Simulation summary

According to HSE06+D3, monoclinic As1 N9 (P2_1/c) (remark: with a line 86% as strong at 156 cm⁻¹) has a dominant Raman peak position (HSE06, 150–450 cm⁻¹ window) of 423 1/cm.
According to HSE06 hybrid DFT, CuCdGaS3 (C2221) (window: 150 450) (remark: with a line 92% as strong at 325 cm⁻¹) has a dominant Raman peak position (HSE06, 150–450 cm⁻¹ window) of 263 1/cm.
At the HSE06 hybrid DFT level, orthorhombic Ag1 Ga1 Se3 Zn1 (C222_1) (window: 150 450) shows a dominant Raman peak position (HSE06, 150–450 cm⁻¹ window) of 182 1/cm, a dS/dΩ of the strongest Raman line within 150–450 cm⁻¹ (HSE06) of 774.4 10⁻⁹ per cm and steradian, a sum of HSE06 scattering efficiencies of all Raman peaks from 150 to 450 cm⁻¹ excluding longitudinal optical phonons of 1845.9 10⁻⁹ per cm and steradian, an area of the most intense Raman band in the 150–450 cm⁻¹ range as a percentage of the full-spectrum area (HSE06) of 33 % and a highest Γ-point phonon frequency without LO–TO splitting (HSE06) of 254 1/cm.
At the HSE06 hybrid DFT level, cubic As1 K3 S3 (P2_13) (window: 150 450) shows a dominant Raman peak position (HSE06, 150–450 cm⁻¹ window) of 372 1/cm, a dS/dΩ of the strongest Raman line within 150–450 cm⁻¹ (HSE06) of 190.5 10⁻⁹ per cm and steradian, a sum of HSE06 scattering efficiencies of all Raman peaks from 150 to 450 cm⁻¹ excluding longitudinal optical phonons of 539.4 10⁻⁹ per cm and steradian, an area of the most intense Raman band in the 150–450 cm⁻¹ range as a percentage of the full-spectrum area (HSE06) of 25 % and a highest Γ-point phonon frequency without LO–TO splitting (HSE06) of 378 1/cm.